{"compound": "C15H10CsNO5", "space_group": "P21", "method": "r²SCAN+rVV10", "⟨q_Bader⟩(Cs) [e]": 0.91, "⟨q_Bader⟩(C) [e]": 0.35, "⟨q_Bader⟩(O) [e]": -1.25, "⟨q_Bader⟩(N) [e]": -1.25, "⟨q_Bader⟩(H) [e]": 0.13}
{"compound": "VCo5Ga4", "space_group": "P4/mmm", "method": "DFT-r2SCAN", "⟨q_Bader⟩(V) [e]": 1.00, "⟨q_Bader⟩(Co) [e]": -0.42, "⟨q_Bader⟩(Ga) [e]": 0.28}
{"compound": "trigonal FeMn", "space_group": "P-3m1", "method": "DFT-r2SCAN", "⟨q_Bader⟩(Mn) [e]": 0.07, "⟨q_Bader⟩(Fe) [e]": -0.07}
{"compound": "cubic Cr5CuS8", "space_group": "F-43m", "method": "DFT-r2SCAN", "⟨q_Bader⟩(Cu) [e]": 0.62, "⟨q_Bader⟩(Cr) [e]": 1.37, "⟨q_Bader⟩(S) [e]": -0.94}
{"compound": "tetragonal Sc2K2Sb2O", "space_group": "I4/mmm", "method": "r²SCAN+rVV10", "⟨q_Bader⟩(K) [e]": 0.74, "⟨q_Bader⟩(Sc) [e]": 1.70, "⟨q_Bader⟩(Sb) [e]": -1.71, "⟨q_Bader⟩(O) [e]": -1.46}
{"compound": "Sr2Ag4Zn", "space_group": "P21/m", "method": "DFT-r2SCAN", "⟨q_Bader⟩(Sr) [e]": 1.38, "⟨q_Bader⟩(Ag) [e]": -0.64, "⟨q_Bader⟩(Zn) [e]": -0.21}
{"compound": "CsGdMnSe3", "space_group": "Cmcm", "method": "r²SCAN+rVV10", "⟨q_Bader⟩(Cs) [e]": 0.81, "⟨q_Bader⟩(Gd) [e]": 1.85, "⟨q_Bader⟩(Mn) [e]": 1.03, "⟨q_Bader⟩(Se) [e]": -1.23}
{"compound": "orthorhombic GaNi2Ti2", "space_group": "Immm", "method": "DFT-r2SCAN", "⟨q_Bader⟩(Ti) [e]": 1.33, "⟨q_Bader⟩(Ni) [e]": -1.14, "⟨q_Bader⟩(Ga) [e]": -0.38}